{"compound": "interstitial F atom beneath the Nb(110) surface", "system": "F: 1.6 at./nm², strongest-binding site ≤ 2.15 Å deep", "method": "rev-vdW-DF2", "height of the fluorine atom over the uppermost atoms of the pristine surface [Å]": -2.18, "r(F–nearest Nb) [Å]": 2.07, "net charge on fluorine (Bader partitioning) [e]": -0.86}
{"compound": "transition-state structure for F diffusing into CoSi(100) (Co/Si termination)", "system": "between the most favorable site in the first 2.15 Å below the surface and the most favorable one 2.15–4.3 Å down, 1.3 F atoms/nm²", "method": "rev-vdW-DF2", "remark": "the saddle leads to a state with a displaced host atom", "height of the fluorine atom over the uppermost atoms of the pristine surface [Å]": -2.39, "r(F–nearest Si) [Å]": 1.73, "r(F–nearest Co) [Å]": 1.92, "net charge on fluorine (Bader partitioning) [e]": -0.92}
{"compound": "atomic F on the Si-terminated IrSi(011) surface", "system": "axes b < a < c, 1.3 F atoms/nm², most stable site", "method": "rev-vdW-DF2", "height of the fluorine atom over the uppermost atoms of the pristine surface [Å]": 1.79, "r(F–nearest Si) [Å]": 1.63, "net charge on fluorine (Bader partitioning) [e]": -0.84}